DFT results

Calculations on the recoil ejection of N from the surface of restructured amorphous Si3N4 with fluorine and NH (11.16 eV primary knock-on atom N, 1.35 Å deeper than the outermost atom, 3 N–Si bonds to the slab, directed along the normal toward vacuum, 1.16 nm² cell, 0 K, one simulation) with r²SCAN molecular dynamics (remark: a learned potential made the glass) yield a N kinetic energy perpendicular to the surface at 4.48 fs of 9.10 eV, a N kinetic energy perpendicular to the surface at 9.86 fs of 4.93 eV, a N kinetic energy perpendicular to the surface at 17.83 fs of 1.85 eV, a N kinetic energy perpendicular to the surface at 28.33 fs of 0.92 eV and a N kinetic energy perpendicular to the surface at 44.83 fs of 0.51 eV.